Simulation summary

compound  space group  system  method  remark  result
β-silicon nitride  -  point defect H_N, 2c (on the threefold axis) N site, charge +2, no free-carrier scattering, 1e20 defects/cm³, averaged over directions  PBEsol (partly with r2SCAN force constants) + T-matrix and Boltzmann transport  the same calculation in r2SCAN missed its lab check on dopants that give free carriers; the defect's scattering is probably a little low; this method makes the pure crystal's conductivity far too high; rough, as a distortion around the defect is nearly unstable  κ_lat at 300 K with boundary scattering (L = 20 nm) 17.2 W m-1 K-1; κ_lat at 300 K with boundary scattering (L = 100 nm) 32.7 W m-1 K-1; κ_lat at 300 K with boundary scattering (L = 1000 nm) 54.6 W m-1 K-1
gallium(III) nitride  -  point defect Mg_Ga, charge -1, no free-carrier scattering, 1e20 defects/cm³  PBEsol (partly with r2SCAN force constants) + T-matrix and Boltzmann transport  the same calculation in r2SCAN missed its lab check on dopants that give free carriers; the defect's scattering is probably a little low  κ_lat perpendicular to c at 300 K 158 W m-1 K-1; lattice thermal conductivity along the c axis at 300 K 153 W m-1 K-1
aluminum nitride  -  point defect Co_Al, charge -1, 3 unpaired electrons, no free-carrier scattering, averaged over directions  PBEsol (partly with r2SCAN force constants) + T-matrix and Boltzmann transport  the same calculation in r2SCAN missed its lab check on dopants that give free carriers; the defect's scattering is probably a little low; leaves out scattering by the defect's spin or reorientation  lattice thermal conductivity κ_L (300 K, 1e17 defects/cm³) 312 W m-1 K-1; lattice thermal conductivity κ_L (300 K, 1e18 defects/cm³) 305 W m-1 K-1; lattice thermal conductivity at 300 K for a defect concentration of 1 × 10¹⁹ cm⁻³ 262 W m-1 K-1; κ_latt(300 K) at a defect concentration of 1×10²⁰ cm⁻³ 150 W m-1 K-1; phonon heat conductivity for 1 × 10²¹ defects per cubic centimeter at 300 K 56.3 W m-1 K-1
3C-silicon carbide  -  point defect Fe_C, charge +1, 1 unpaired electron, Fe relaxed off the site, like an interstitial beside a vacancy, no free-carrier scattering  r2SCAN + T-matrix and Boltzmann transport  this method missed its lab check on dopants that give free carriers; the defect's scattering is probably a little low; leaves out scattering by the defect's spin or reorientation; may not be converged in the phonon mesh; rough, as it's largely extrapolated to long waves  phonon heat conductivity for 1 × 10²¹ defects per cubic centimeter at 300 K 64.8 W m-1 K-1
MgO  Fm-3m  Zr on Mg's site, charge +2, no free-carrier scattering  r2SCAN + T-matrix and Boltzmann transport  this method missed its lab check on dopants that give free carriers; the defect's scattering is probably a little low  lattice thermal conductivity κ_L (300 K, 1e17 defects/cm³) 53.8 W m-1 K-1; lattice thermal conductivity κ_L (300 K, 1e18 defects/cm³) 53.5 W m-1 K-1; lattice thermal conductivity at 300 K for a defect concentration of 1 × 10¹⁹ cm⁻³ 51.2 W m-1 K-1; κ_latt(300 K) at a defect concentration of 1×10²⁰ cm⁻³ 39.4 W m-1 K-1; phonon heat conductivity for 1 × 10²¹ defects per cubic centimeter at 300 K 19.1 W m-1 K-1
aluminum arsenide  -  point defect H_As, charge +2, H relaxed off the site, no free-carrier scattering, 1e20 defects/cm³  HSE06 (partly with r2SCAN force constants) + T-matrix and Boltzmann transport  the same calculation in r2SCAN missed its lab check on dopants that give free carriers; the defect's scattering is probably a little low  LTC at 300 K with the defect modelled solely by changes in interatomic force constants 23.6 W m-1 K-1
germanium  -  point defect Ga_Ge, charge -1, no free-carrier scattering, 1e20 defects/cm³  PBEsol (partly with r2SCAN force constants) + T-matrix and Boltzmann transport  the same calculation in r2SCAN missed its lab check on dopants that give free carriers; the host's gap nearly or wholly closes in this functional  lattice thermal conductivity at 300 K with defect scattering from the mass difference only 49.9 W m-1 K-1; LTC at 300 K with the defect modelled solely by changes in interatomic force constants 46.7 W m-1 K-1
carbon  Fd-3m  point defect Mo_C, charge +1, 1 unpaired electron, no free-carrier scattering  r2SCAN + T-matrix and Boltzmann transport  this method missed its lab check on dopants that give free carriers; leaves out scattering by the defect's spin or reorientation; rough, as its electronic state depends on the k-points  lattice thermal conductivity κ_L (300 K, 1e17 defects/cm³) 2300 W m-1 K-1; lattice thermal conductivity κ_L (300 K, 1e18 defects/cm³) 2080 W m-1 K-1; lattice thermal conductivity at 300 K for a defect concentration of 1 × 10¹⁹ cm⁻³ 1240 W m-1 K-1; κ_latt(300 K) at a defect concentration of 1×10²⁰ cm⁻³ 352 W m-1 K-1
alpha-Al2O3  R-3c  vacancy on Al's site, charge -3, no free-carrier scattering, averaged over directions  PBEsol (partly with r2SCAN force constants) + T-matrix and Boltzmann transport  the same calculation in r2SCAN missed its lab check on dopants that give free carriers; the defect's scattering is probably a little low; the change in the bonds probably reaches beyond the atoms calculated; a lower structure may have been missed; this charge state may not be the stable one  lattice thermal conductivity κ_L (300 K, 1e17 defects/cm³) 36.4 W m-1 K-1; lattice thermal conductivity κ_L (300 K, 1e18 defects/cm³) 36.3 W m-1 K-1; lattice thermal conductivity at 300 K for a defect concentration of 1 × 10¹⁹ cm⁻³ 35.1 W m-1 K-1; κ_latt(300 K) at a defect concentration of 1×10²⁰ cm⁻³ 27.7 W m-1 K-1; phonon heat conductivity for 1 × 10²¹ defects per cubic centimeter at 300 K 14.4 W m-1 K-1
indium(III) phosphide  -  point defect As_In, charge +2, no free-carrier scattering, 1e20 defects/cm³  HSE06 (partly with r2SCAN force constants) + T-matrix and Boltzmann transport  the same calculation in r2SCAN missed its lab check on dopants that give free carriers  lattice thermal conductivity at 300 K with defect scattering from the mass difference only 53.8 W m-1 K-1
zinc-blende GaAs  F-43m  Cd on Ga's site, charge -1, no free-carrier scattering  r2SCAN + T-matrix and Boltzmann transport  this method missed its lab check on dopants that give free carriers; the defect's scattering is probably a little low  lattice thermal conductivity κ_L (300 K, 1e17 defects/cm³) 42.5 W m-1 K-1; lattice thermal conductivity κ_L (300 K, 1e18 defects/cm³) 41.9 W m-1 K-1; lattice thermal conductivity at 300 K for a defect concentration of 1 × 10¹⁹ cm⁻³ 38.2 W m-1 K-1; κ_latt(300 K) at a defect concentration of 1×10²⁰ cm⁻³ 26.9 W m-1 K-1; phonon heat conductivity for 1 × 10²¹ defects per cubic centimeter at 300 K 13.7 W m-1 K-1
bixbyite In2O3  Ia-3  Cu on In's site, S6-symmetric In site, charge +2, no free-carrier scattering  r2SCAN + T-matrix and Boltzmann transport  this method missed its lab check on dopants that give free carriers; the defect's scattering is probably a little low; sensitive to a small gap between the defect's levels  lattice thermal conductivity κ_L (300 K, 1e17 defects/cm³) 13.4 W m-1 K-1; lattice thermal conductivity κ_L (300 K, 1e18 defects/cm³) 13.4 W m-1 K-1; lattice thermal conductivity at 300 K for a defect concentration of 1 × 10¹⁹ cm⁻³ 13.3 W m-1 K-1; κ_latt(300 K) at a defect concentration of 1×10²⁰ cm⁻³ 12.1 W m-1 K-1; phonon heat conductivity for 1 × 10²¹ defects per cubic centimeter at 300 K 7.81 W m-1 K-1
indium gallium zinc oxide  R3m  ordered model, averaged over directions  r2SCAN + Boltzmann transport (3- and 4-phonon scattering)  not checked against measurements; the real, disordered material conducts heat much less well  κ_L (300 K, isotopically pure) 25.3 W m-1 K-1
c-boron nitride  -  point defect In_B, neutral  HSE06 (partly with r2SCAN force constants) + T-matrix and Boltzmann transport  the same calculation in r2SCAN missed its lab check; from a small supercell, whose images affect the defect strongly  lattice thermal conductivity κ_L (300 K, 1e17 defects/cm³) 897 W m-1 K-1; lattice thermal conductivity κ_L (300 K, 1e18 defects/cm³) 855 W m-1 K-1; lattice thermal conductivity at 300 K for a defect concentration of 1 × 10¹⁹ cm⁻³ 693 W m-1 K-1; κ_latt(300 K) at a defect concentration of 1×10²⁰ cm⁻³ 320 W m-1 K-1; phonon heat conductivity for 1 × 10²¹ defects per cubic centimeter at 300 K 81.0 W m-1 K-1
wurtzite beryllia  -  point defect F_O, charge +1, no free-carrier scattering, 1e20 defects/cm³, averaged over directions  HSE06 (partly with r2SCAN force constants) + T-matrix and Boltzmann transport  the same calculation in r2SCAN missed its lab check on dopants that give free carriers  lattice thermal conductivity at 300 K with defect scattering from the mass difference only 371 W m-1 K-1
monoclinic zirconium oxide  -  point defect B_Zr, charge -1, B relaxed off the site, like an interstitial beside a vacancy, no free-carrier scattering, 1e20 defects/cm³, averaged over directions  HSE06 (partly with r2SCAN force constants) + T-matrix and Boltzmann transport  the same calculation in r2SCAN missed its lab check on dopants that give free carriers; the defect's scattering is probably a little low; the host's anharmonic force constants fit less well than usual  κ_lat at 300 K with boundary scattering (L = 20 nm) 4.31 W m-1 K-1; κ_lat at 300 K with boundary scattering (L = 100 nm) 6.08 W m-1 K-1; κ_lat at 300 K with boundary scattering (L = 1000 nm) 8.01 W m-1 K-1
rutile SnO2  P42/mnm  Sb on Sn's site, charge +1, no free-carrier scattering, averaged over directions  r2SCAN + T-matrix and Boltzmann transport  this method missed its lab check on dopants that give free carriers; the defect's scattering is probably a little low  lattice thermal conductivity κ_L (300 K, 1e17 defects/cm³) 47.1 W m-1 K-1; lattice thermal conductivity κ_L (300 K, 1e18 defects/cm³) 47.1 W m-1 K-1; lattice thermal conductivity at 300 K for a defect concentration of 1 × 10¹⁹ cm⁻³ 46.9 W m-1 K-1; κ_latt(300 K) at a defect concentration of 1×10²⁰ cm⁻³ 45.3 W m-1 K-1; phonon heat conductivity for 1 × 10²¹ defects per cubic centimeter at 300 K 35.8 W m-1 K-1
β-Ga2O3  C2/m  vacancy on O's site, fourfold O site, neutral, averaged over directions  r2SCAN + T-matrix and Boltzmann transport  this method missed its lab check; a lower structure may have been missed; this charge state may not be the stable one  lattice thermal conductivity κ_L (300 K, 1e17 defects/cm³) 18.7 W m-1 K-1; lattice thermal conductivity κ_L (300 K, 1e18 defects/cm³) 18.7 W m-1 K-1; lattice thermal conductivity at 300 K for a defect concentration of 1 × 10¹⁹ cm⁻³ 18.2 W m-1 K-1; κ_latt(300 K) at a defect concentration of 1×10²⁰ cm⁻³ 15.2 W m-1 K-1; phonon heat conductivity for 1 × 10²¹ defects per cubic centimeter at 300 K 8.71 W m-1 K-1
silicon  -  point defect N_Si, charge -1, N relaxed off the site, no free-carrier scattering, 1e20 defects/cm³  r2SCAN + T-matrix and Boltzmann transport  this method missed its lab check on dopants that give free carriers  κ_lat at 300 K with boundary scattering (L = 20 nm) 12.6 W m-1 K-1; κ_lat at 300 K with boundary scattering (L = 100 nm) 22.9 W m-1 K-1; κ_lat at 300 K with boundary scattering (L = 1000 nm) 35.2 W m-1 K-1
wurtzite InN  P63mc  Sb on In's site, charge +2, no free-carrier scattering, 1e20 defects/cm³, averaged over directions  r2SCAN + T-matrix and Boltzmann transport  this method missed its lab check on dopants that give free carriers  lattice thermal conductivity at 300 K with defect scattering from the mass difference only 117 W m-1 K-1
baddeleyite-type hafnium dioxide  -  vanadium substituting for Hf, charge +1, no free-carrier scattering, 1e20 defects/cm³, averaged over directions  r2SCAN + T-matrix and Boltzmann transport  this method missed its lab check on dopants that give free carriers; the host's anharmonic force constants fit less well than usual  lattice thermal conductivity at 300 K with defect scattering from the mass difference only 12.3 W m-1 K-1